{"compound": "La5Sn3", "space_group": "P6_3/mcm, no. 193", "method": "SevenNet-0 (machine-learned potential)", "atomic volume [Å3/atom]": 34.5}
{"compound": "Zn6S5Te", "space_group": "R3", "method": "Stillinger-Weber (force field)", "atomic volume [Å3/atom]": 21.4}
{"compound": "InSeCl7", "space_group": "P1, no. 1", "system": "1 GPa", "method": "r²SCAN+D3(BJ)", "atomic volume [Å3/atom]": 26.3}
{"compound": "Ce2GaAl4Si", "space_group": "Amm2", "method": "optB86b-vdW", "atomic volume [Å3/atom]": 19.7}